Calculated properties

At the transition-state theory on r2SCAN+rVV10 level, dichlorobis(cyclopentadienyl)hafnium adsorbed on a full inhibitor layer of butanethiol (bound by BuSH + OH* → C4H9S* + H2O; 3.3 per nm²), less one molecule per cell, on OH-terminated amorphous HfO₂ (6.7 OH nm⁻²) (1.19 nm² surface unit cell, gas-phase pressure of 10 Pa) (remark: not checked against measurements; one patch of a glass that a learned potential made; with estimated vibrations) shows a log10(equilibrium coverage) of the molecularly adsorbed species at 250 °C, as a fraction of sites and with reactions neglected of -6.6.
At the transition-state theory on r2SCAN+rVV10 level, H2 adsorbed on a full inhibitor layer of 3-hexyne (bound by hexyne + H* → C6H11*; 2.8 per nm²) on Cu₂O(100) with 5.6×10¹⁴ cm⁻² bridging OH (copper native oxide model) (1.43 nm² surface unit cell, gas-phase pressure of 10 Pa) (remark: this method missed its lab check on layers' densities and losses) shows a log10(equilibrium coverage) of the molecularly adsorbed species at 250 °C, as a fraction of sites and with reactions neglected of -8.1.
According to transition-state theory on optB88-vdW//r2SCAN+rVV10, tricarbonyl(trimethylenemethane)ruthenium adsorbed on a full inhibitor layer of butylphosphonic acid (bound by BuPO3H2 → PC4H10O3* + ½ H2; 5.4 per nm²) on bare W(110) (1.48 nm² cell, gas at 10 Pa) (remark: not checked against measurements; with estimated vibrations) has a log10(equilibrium coverage) of the molecularly adsorbed species at 250 °C, as a fraction of sites and with reactions neglected of -8.7.
At the transition-state theory on r2SCAN+rVV10 level, SnCl4 adsorbed on amorphous Al2O3 with 7.2 OH per nm² (1.11 nm² cell, gas at 10 Pa) (remark: not checked against measurements; one patch of a glass that a learned potential made; the slab has a lower form) shows a log10(equilibrium coverage) of the molecularly adsorbed species at 250 °C, as a fraction of sites and with reactions neglected of -0.1.